SO2 adsorbed on TiN(111) with a full monolayer of NH at the next N lattice sites, molecular adsorption, coverage 1.08 nm⁻²
functional: r²SCAN+rVV10
remark: an idealized termination
shortest H-bond distance r(H···O), surface N-H donor: 2.01 angstrom
largest Δd(S-O) on adsorption: 0.037 angstrom